Simulation summary

* L11 PtCu [R-3m]: PBEsol volume per atom 13.5 Å^3/atom
* AlAs2In2Sb [Imm2, orthorhombic], ε_[001] = -1%, uniaxial: PBE0@PBE calculated minimum vertical band gap 1.367 eV
* Cd3MgO6Sn2 [P4mm, tetragonal]: PBEsol (remark: doubtful: it includes the strain energy of another functional's geometry) ΔEf -1.11 eV per atom
* Cd3Zn5 [Pmm2, orthorhombic], at 12 GPa: PBE density of states N(E) averaged over approximately EF ± 0.2 eV 0.225 states/eV per atom
* C5Ta3Zr2 [C2/m, monoclinic], biaxial ε∥ = +0.75%, (001) plane: PBEsol volume per atom 11.7 Å^3/atom
* CuAlF4 [Cmmm]: PBE+D3(BJ) lattice parameter along the a axis 6.831 Å, unit-cell parameter b 7.450 Å, cell parameter along the c axis 2.860 Å, crystal density 3.799 g/cm³, average nearest-neighbor distance 1.876 Å, shortest Cu nearest-neighbour distance 2.171 Å
* FeNi9Pt2 [Cmmm, orthorhombic]: PBE lattice parameter along the a axis 5.131 Å, unit-cell parameter b 15.38 Å, cell parameter along the c axis 3.608 Å, crystal density 11.37 g/cm³, average nearest-neighbor distance 2.509 Å
* Sr2YTaO6 [Amm2]: SevenNet-0 (machine-learned potential) ΔEf -3.06 eV per atom
* Lu4Ti3O12 [R-3], -3% biaxial strain in the (0001) plane: optB88-vdW calculated minimum vertical band gap 3.159 eV
* F2HNa [R-3m, rhombohedral], ε_[0001] = -3.6%, uniaxial: MACE-MPA-0 (machine-learned potential) (remark: without LO-TO splitting) highest-frequency Γ mode without LO–TO splitting 1635 1/cm [observed: unstrained F2HNa (R-3m): highest zone-centre phonon = 1500 cm⁻¹ (A2u, HF2 asymmetric stretch, broad band, vibrational and neutron spectroscopy)]
* SSeZn2 [P-4m2, tetragonal]: PBEsol volume per atom 20.7 Å^3/atom
* berlinite AlPO4 [P3221], +4.5% shear strain between [0001] and [11-20]: CHGNet 0.3.0 (machine-learned potential) ΔE vs. the undeformed cell 2.705 meV atom⁻¹, stress in shear 1.366 GPa